Calculated properties

1. NiTiWO6 (P4_2nm, No. 102), temperature: 300, grain: 50: HSE06 share of the heat-carrying phonons' scattering that is by four-phonon collisions at 300 K by the Boltzmann equation in HSE06 8.7 %, free path beyond which half of the heat is carried at 300 K by the Boltzmann equation in HSE06 36.4 nm, share of the lattice thermal conductivity in HSE06 at 300 K that is left in grains of 50 nm 59.5 %
2. ScInTe3 (R3m, No. 160), temperature: 300: Boltzmann equation in r2SCAN+rVV10 mean lattice thermal conductivity at 300 K by the Boltzmann equation in r2SCAN 4.14 W/(m K), lattice thermal conductivity in its worst direction at 300 K by the Boltzmann equation in r2SCAN 1.28 W/(m K), ratio of the best direction's lattice thermal conductivity to the worst's at 300 K by the Boltzmann equation in r2SCAN 4.35, mean width of the phonons, as a share of their frequency, at 300 K by the Boltzmann equation in r2SCAN 1.25 %, share of the lattice thermal conductivity that is tunnelling between modes at 300 K by the Boltzmann equation in r2SCAN 1.01 %
3. MnPd12Cu6 (R-3, No. 148): r2SCAN (remark: the magnetic order is undecided) net magnetic moment 0.29 μB per atom
4. stannite-type CuZn2InSe4: AMSET without the carriers' screening of phonons (r2SCAN's bands fitted to HSE06's, with spin-orbit coupling) share of polar phonons in the pure crystal's scattering of electrons at 600 K 96 %, ratio of the best axis's peak power factor with electrons at 600 K by AMSET to the worst axis's at that doping 1.1, peak power factor with electrons at 600 K by AMSET along the best axis 5.9 μW/(cm K²), conductivity with 10¹⁹ electrons per cm³ at 600 K by AMSET 273 S/cm, mobility with 10¹⁹ electrons per cm³ at 600 K by AMSET 171 cm²/(V s)
5. sulvanite-type Cu3NbSe4: r2SCAN+rVV10 volume 22.1 Å³ per atom
6. Li3CrV4O8 (C2/m, No. 12): r2SCAN+U (remark: the magnetic order is undecided) net magnetic moment 0.00 μB per atom
7. Hf6N5 (C2/m, No. 12), (021) surface plane: PBEsol work function 3.39 eV
8. K4ZnAs2 (R-3m, No. 166): HSE06+D3 calculated least direct gap 1.60 eV, calculated band gap with spin-orbit coupling 1.51 eV, density 2.58 g/cm³, energy above competing phases 10 meV/atom
9. Zn2Zr3O8 (P6_3mc, No. 186): r2SCANh net magnetic moment 0.00 μB per atom
10. CsErHgSe3 (Cmcm, No. 63): HSEsol (remark: without LO-TO splitting) highest zone-center phonon frequency 205 cm⁻¹
11. B1 ZnO: HSE06 calculated band gap 2.74 eV [experiment: ZnO (P63mc): band gap = 3.3 eV (298 K)]
12. YWN2 (Pnma, No. 62), (103) surface plane: r2SCAN work function 3.78 eV